DFT results

Calculations on Li$_{2}$Ni$_{2}$PtO$_{6}$ (space group C2/m) with r2SCAN+U yield an enthalpy of formation of -1.29 eV per atom.

Calculations on Ca$_{3}$Cd$_{2}$Ga (space group P$\bar{3}$m1) with r²SCAN yield an interband ε$_{2}$ at 0.5 eV of 79, an interband ε$_{2}$ at 0.75 eV of 18, an interband ε$_{2}$ at 1 eV of 9.7, an interband ε$_{2}$ at 1.25 eV of 7.4, an interband ε$_{2}$ at 1.5 eV of 8.3 and an interband ε$_{2}$ at 2 eV of 9.3.

With r2SCAN+rVV10, we obtain for Ba8GeN2 (space group C2/m) a density of electronic states at ε$_{F}$ of 0.42 per eV per atom.

Calculations on Pa$_{4}$H$_{15}$ (space group I$\bar{4}$3d) with r²SCAN yield a N_6d(E$_{F}$) of Pa in states/(eV·Pa atom) of 0.14, a N_5f(E$_{F}$) of Pa in states/(eV·Pa atom) of 1.14 and a N_1s(E$_{F}$) of H in states/(eV·H atom) of 0.003.